ZnSe (zinc(II) selenide) (F-43m), under (111)[11-2] shear, all other stress components relaxed by r2SCAN -> d(Zn–Se) of the most stretched bond at shear strain γ = 17.5% 2.475 angstrom, d(Zn–Se) of the most stretched bond at shear strain γ = 21% 2.482 angstrom, d(Zn–Se) of the most stretched bond at shear strain γ = 24.5% 2.491 angstrom, d(Zn–Se) of the most stretched bond at shear strain γ = 28% 2.502 angstrom, d(Zn–Se) of the most stretched bond at shear strain γ = 31.5% 2.513 angstrom, d(Zn–Se) of the most stretched bond at shear strain γ = 35% 2.524 angstrom